Simulation summary

| Formula | Space group | measured | Theory | Remark | Result |
|---|---|---|---|---|---|
| KBi$_2$CuS$_4$ | Cmc2$_1$ | - | r2SCAN+rVV10 | - | volumetric mass density 5.58 g/cm³; decomposition energy (negative if stable) 2 meV/atom; crystal binding energy relative to isolated atoms 3.47 eV/atom |
| Ca2Be2ZrN4 | R-3m | - | r²SCAN | - | volume per atom 11 Å³ per atom |
| AgSbS2 | R3 | AgSbS2 (miargyrite, C2/c): density = 5.29 g/cm³ (calculated from X-ray cell) | r2SCAN+rVV10 | - | volumetric mass density 4.70 g/cm³; decomposition energy (negative if stable) 90 meV/atom; crystal binding energy relative to isolated atoms 3.20 eV/atom |
| Mn3Rh4Sb | I4/mmm | - | r²SCAN | - | volumetric mass density 9.87 g/cm³; crystal binding energy relative to isolated atoms 4.78 eV/atom; density of states at the Fermi level 0.201 per eV per atom |
| K2PdI2Br4 | I4/mmm | - | r2SCAN with spin-orbit coupling | - | VBM spin splitting (r2SCAN) 0.000 meV; Rashba parameter at the VBM (r2SCAN) 0.00 eV Å; CBM spin splitting (r2SCAN) 0.000 meV; Rashba parameter at the conduction band minimum (r2SCAN) 0.00 eV Å; valley splitting at the valence band maximum (r2SCAN) 0.000 meV |
| Ag$_2$HgSnS$_4$ | P$\bar{4}$2c | Ag2HgSnS4 (orthorhombic): band gap = 1.38 eV (298 K) | HSE | - | calculated band gap E$_g$ 1.0 eV |
| Rb$_2$CuBi | Cmcm | - | HSEsol | - | calculated smallest direct gap 1.30 eV; volumetric mass density 4.98 g/cm³; decomposition energy (negative if stable) 21 meV/atom |
| titanium(III) oxyfluoride | Pca2$_1$ | - | r2SCAN+U | the magnetic order is undecided | largest atomic magnetic moment 0.73 Bohr magnetons; saturation magnetization 0.37 T; energy of the lowest non-ferromagnetic order relative to the ferromagnetic state 0.0 meV per magnetic atom |